Calculated properties

1. cubic PtScAs (space group F-43m): r2SCAN interband ε2 (0.5 eV) 7.1, interband ε2 (0.75 eV) 7.2, interband ε2 (1 eV) 7.1, interband ε2 (1.25 eV) 7.1, interband ε2 (1.5 eV) 7.3, interband ε2 (2 eV) 12
2. triclinic SnAg2SrSeS3 (space group P1): r²SCAN+rVV10 elastic constant (C11) 64.3 GPa, elastic constant (C12) 33.1 GPa, elastic constant (C13) 38.7 GPa, elastic constant (C22) 58.4 GPa, elastic constant (C23) 37.1 GPa, elastic constant (C33) 77.8 GPa
3. Ba2Cu3CmO6 (space group P4/mmm): r2SCAN nearest neighbours (Cu–O) 1.79 Å, nearest neighbours (Cm–O) 2.46 Å, nearest neighbours (Ba–O) 2.79 Å
4. Ti2Mo6Al (space group C2/m): r2SCAN bulk modulus 210 GPa
5. tetragonal FeK2GeTe4 (space group I-42m): r²SCAN+rVV10 site moments (Fe) 3.43 μB, site moments (Te) 0.04 μB
6. tetragonal Ru5Zr2B2P (space group P4/mbm): r2SCAN plasma frequency 2.88 eV, rms Fermi velocity 3.30 ×10⁵ m/s, resistivity times mean free path 21.8 ×10⁻¹⁶ Ω m², lowest plasma frequency 1.91 eV, highest plasma frequency 4.19 eV, resistivity times mean free path along best axis 11.3 ×10⁻¹⁶ Ω m²
7. tetragonal PuBrF (space group P4/nmm): r²SCAN+U sizes of spin moments (with spin-orbit coupling, Pu) 5.10 μB
8. monoclinic C5H9Cl2N3 (space group P21/c): r²SCAN+rVV10 electrons per atom (filled shells, Cl 3p) 5.7, band centre from the valence band top (filled shells, Cl 3p) -0.99 eV
9. Li2GeAt4 (space group C2/m): r²SCAN+rVV10 shifted to the HSE06 gap computed onset above band gap 0.17 eV, onset of direct absorption at 10 per μm 2.68 eV, direct absorption at 589 nm 0.00 per μm, efficiency of an ideal solar cell 0.5 μm thick by direct absorption 17.3 %
10. AcHCl2 (space group P21/m): r²SCAN shifted to the HSE06 gap refractive index at 589 nm (at 53° from c) 1.89, refractive index at 589 nm (at 34° from a) 1.91, refractive index at 589 nm (along b) 1.93
11. Mg8Ni2Pd (space group C2/m): r2SCAN (remark: metallic, and in good metals electrons carry most of the heat) bulk over shear modulus 3.31, longitudinal sound speed 4.60 km/s, transverse sound speed 2.13 km/s, mean sound speed 2.40 km/s, Debye temperature 276 K, minimum lattice thermal conductivity 0.73 W/(m K)
12. Cr2Rh5Ge (space group Pbam): r2SCAN states at the Fermi level per eV per atom of its element (Cr 3d) 0.82, states at the Fermi level per eV per atom of its element (Rh 4d) 0.88, states at the Fermi level per eV per atom of its element (Ge 4s) 0.038, states at the Fermi level per eV per atom of its element (Ge 4p) 0.12